First-principles data

| compound | system | functional | remark | (+5/+4) charge transition level above the a-InGa3Zn2O8 VBM [eV] |
|---|---|---|---|---|
| an O vacancy with added S near the interface of amorphous Al2O3 on amorphous InGa3Zn2O8 | 0.7 Å into the amorphous Al2O3 from interface 1 | DFT-r2SCAN | one site in one model; a metastable level in HSE06; the passivant doesn't stay bonded at the defect; includes a wider rearrangement of the stack; an unsure charge correction; its depth differs with its charge; the same calculation in HSE06 missed its lab check | 0.55 |